At the DFT (r2SCAN) level, the (100) surface of rock-salt PbTe in Fm-3m shows a surface energy σ of 0.23 J m-2.

According to DFT (r2SCAN), a Cu2HgGeSeS3(11-1) slab in Cm has a surface energy σ of 0.43 J m-2.

According to DFT (r2SCAN), the (0001) surface of Ba3Ir(CN)3 in P63/m has a surface energy σ of 0.60 J m-2.

At the DFT (r2SCAN) level, a Gd2Fe12P7(112) slab in Pm shows a surface energy σ of 1.46 J m-2.

According to DFT-PBEsol, a Ru3Si7(211) slab in Im-3m has a surface energy σ of 1.55 J m-2.

According to DFT (r2SCAN), an Ag4TeS5(001) slab in I4/m has a surface energy σ of 0.34 J m-2.

According to DFT (r2SCAN), a TiVGeC(10-10) slab in P-3m1 has a surface energy σ of 1.81 J m-2.

According to DFT (r2SCAN), a Cs3IO5(111) slab in Cmcm has a surface energy σ of 0.27 J m-2.

According to DFT (r2SCAN), a Fe13Si2(010) slab in P-1 has a surface energy σ of 2.22 J m-2.

According to DFT (r2SCAN), an Ag2ZnSiTe4(100) slab in I-4 (remark: perhaps lowered by a distortion) has a surface energy σ of 0.35 J m-2.

According to DFT (r2SCAN), a ZnBeTe2(110) slab in I-42d has a surface energy σ of 0.37 J m-2.

At the DFT (r2SCAN) level, a Zr2Ni2Cu(011) slab in Immm (no spin) shows a surface energy σ of 1.96 J m-2.